First-principles data

Sn2As3P (Imm2), (001) surface; r2SCAN meta-GGA; surface energy σ 0.10 J m⁻²
Ag₂AuP₆Sn₅ (I4̄2m, tetragonal); r2SCANh; calculated Eg (direct) 1.13 eV; volumetric mass density 6.14 g/cc; energy above the convex hull of competing phases 33 meV per atom
LiMn₃Te₄ (P4̄3m, cubic); r2SCAN meta-GGA; calculated energy band gap 0.00 eV
InRh₂Sc (P6₃/mmc, hexagonal); phonons alone in r2SCAN, at 300 K; r2SCAN electron mean free path at room temperature, including any spin-orbit correction 3.2 nm; resistivity due to electron-phonon scattering at room temperature 58.74 μΩ·cm
Pt₂Se₄Th (P4/mnc, tetragonal); r2SCAN meta-GGA; modulus of rigidity (G) 33 GPa; Young's modulus (Y) 86 GPa
chalcopyrite GeSb₂Zn(100) surface; r2SCAN+rVV10; surface energy σ 0.71 J m⁻²
CoGeLa (P4/nmm, tetragonal); r2SCAN meta-GGA; volumetric mass density 7.07 g/cc; energy above the convex hull of competing phases 37 meV per atom; cohesive energy 4.78 eV/atom; N(EF) 0.44 per eV per atom
C₃Ca₂MgO₉ (Cc, monoclinic), temperature: 300; r2SCAN meta-GGA; κL along the highest-κ direction at room temperature (r2SCAN, BTE) 1.71 W/m-K; mean κ_lat at room temperature with no phonon–isotope scattering (r2SCAN phonon BTE) 1.32 W/m-K; four-phonon scattering fraction for heat-carrying modes at room temperature from the Boltzmann transport equation with r2SCAN 32.0 %; cutoff MFP giving half of the total lattice thermal conductivity at room temperature by the BTE with the r2SCAN meta-GGA 8.9 nm; lattice thermal conductivity along the a axis at room temperature from the Boltzmann transport equation with r2SCAN 1.16 W/m-K; κL along b at room temperature (r2SCAN, phonon BTE) 1.07 W/m-K
rock-salt zirconium mononitride; GGA-PBEsol; magnetic moment per atom 0.00 μ_B/atom
CdI (P63/mmc); r2SCAN+rVV10; modulus of rigidity (G) 8 GPa; Young's modulus (Y) 21 GPa
Ba₄O₁₂TeZr₃ (Im3̄m, cubic); r2SCAN with independent particles and HSE06's gap, where absorption reaches 1 per μm (remark: by direct transitions alone, 0.45 eV above the indirect gap); optical absorption edge taken at α = 1 μm⁻¹ 3.21 eV
Bi₂CsRb (P2₁2₁2₁, orthorhombic), temperature: 300; Boltzmann equation in the hybrid HSE06; directionally averaged HSE06 κL at room temperature 0.19 W/m-K; phonon thermal conductivity κph in the direction where it is lowest, from the Boltzmann equation with HSE06 at room temperature 0.14 W/m-K; ratio of κL along the most conductive direction to that along the least conductive at room temperature (Boltzmann transport, HSE06) 1.96; HSE06-BTE average phonon linewidth normalized by frequency at room temperature 5.71 %; coherence fraction κC/κL at room temperature (HSE06, BTE) 31.26 %
ScTe (scandium monotelluride) (Fm3̄m, cubic); r2SCAN meta-GGA; modulus of rigidity (G) 32 GPa; Young's modulus (Y) 83 GPa
Ca₂FeO₆Os (P2₁/m, monoclinic); r2SCAN+U; max. atomic moment 3.89 Bohr magnetons; saturation magnetization 0.00 T; FM stabilisation energy against the most favourable competing order -169 meV per magnetic atom
BiGa₃InKNa₃Sb₁₅ (Pm, monoclinic); r2SCAN+rVV10; magnetic moment per atom 0.00 μ_B/atom
zircon-type tantalum borate, temperature: 300; Boltzmann equation in r2SCAN; BTE-calculated mean phonon thermal conductivity κph at room temperature using the r²SCAN functional 46.18 W/m-K; minimum over directions of the lattice thermal conductivity κl at room temperature from r2SCAN Boltzmann transport 43.24 W/m-K; lattice thermal conductivity anisotropy ratio κ_max/κ_min at room temperature (BTE, r2SCAN) 1.20; mean relative phonon linewidth at room temperature (BTE, r2SCAN) 0.65 %; ratio of coherence conductivity κc to total lattice thermal conductivity κL at room temperature (BTE with the r2SCAN functional) 0.98 %